Computed values

Ag5Al3, (100) thin film, about 9 Å thick ({103} on the underlying tetragonal axes), with Cu for the outermost Ag by r²SCAN -> work function 4.41 eV
ordered LaTe0.75S0.25(11-20) slab in R-3m, 10.9 Å film by GGA-PBEsol -> work function 2.75 eV
La6PS5 in C2/m, (010) surface, 18.6 Å film by GGA-PBEsol -> work function 2.26 eV
hcp Sn(0001) slab, 16.0 Å film by r²SCAN (remark: doubtful) -> work function 4.32 eV; vs measured: Sn (I41/amd): work function 4.35 eV
TaTiSi2 in R-3m, (11-20) surface, 7.1 Å film by BLYP -> work function 3.97 eV
Co4Ni3(0001) slab in P63/m, 5.9 Å film by HSEsol -> work function 4.77 eV
Ni2Cu in C2/c, (001) surface, 10.1 Å film by r2SCAN+rVV10 -> work function 4.96 eV
HfGe2, (100) thin film, about 8 Å thick, with Pb for the outermost Ge by GGA-PBEsol -> work function 4.27 eV
V4Mo5 in C2/m, (110) surface, 14.9 Å film by r²SCAN -> work function 3.99 eV
MgScHfFe(110) slab in P4mm, 8.6 Å film by r²SCAN -> work function 3.80 eV
Ru2Co5, (0001) thin film, about 14 Å thick ({111} on the underlying cubic axes), with Ir for the outermost Ru by LDA -> work function 5.78 eV
MnAuZn2(100) slab in I-4m2, 6.0 Å film by vdW-DF2 -> work function 4.10 eV
Co4Pd2Ni(11-20) slab in R3m, 5.1 Å film by GGA-PBEsol -> work function 4.62 eV
AgCu9(100) slab in Cmmm, 7.3 Å film by HSE -> work function 4.24 eV
ε-Au3In(001) slab, 20.5 Å film by GGA-PBEsol -> work function 4.63 eV
HfZrS2Se2, Bi substituting for Zr in a sheet, 25% Bi by HSE -> work function 6.77 eV
BaPdGe2 in R-3m, (10-10) surface, 12.4 Å film by r²SCAN -> work function 3.40 eV
Ag5In4(010) slab in P-1, 9.1 Å film by LDA -> work function 4.44 eV
Ta8Nb(110) slab in I4/mmm, 7.0 Å film by r2SCAN+SOC -> work function 4.89 eV
Ba3Au4Cu2(010) slab in C2/m, 6.9 Å film by r²SCAN -> work function 2.89 eV
NbTi2C3 in P-3m1, (11-20) surface, 9.2 Å film by r²SCAN -> work function 3.83 eV
V5Ge(100) slab in Cmmm, 4.1 Å film by r²SCAN -> work function 4.60 eV
NbTe4 in P4/mcc, (100) surface, 19.5 Å film by LDA -> work function 4.91 eV
Ca3CuN2O in P4/mmm, (110) surface, 4.9 Å film by HSE -> work function 3.48 eV
ZrTaC2 in P4/nmm, (100) surface, 6.4 Å film by r2SCAN+SOC -> work function 3.60 eV
ordered Ba0.5Sr0.5Au2(11-20) slab in P6/mmm, 7.1 Å film by PBEsol+D3(BJ) -> work function 3.33 eV
Pd4CuSn(010) slab in C2/m, 8.6 Å film by r²SCAN -> work function 4.39 eV
Y3Sc7 in C2/m, (010) surface, 4.7 Å film by r²SCAN -> work function 2.69 eV
PtNi8(100) slab in I4/mmm, 11.2 Å film by HSEsol (remark: doubtful: the cells may be in different spin or electronic states, so their differences needn't come from the stated change) -> work function 4.22 eV
Co3Ni(10-10) slab in P63/mmc, 8.5 Å film by vdW-DF-cx -> work function 4.99 eV
CeCuOTe(100) slab in P4/nmm, 12.1 Å film by GGA-PBEsol -> work function 2.53 eV
BiSb3SeTe5, neutral antimony vacancy (site 3 of 3) in a sheet, 20-atom cell by GGA-PBEsol (remark: doubtful) -> work function 4.37 eV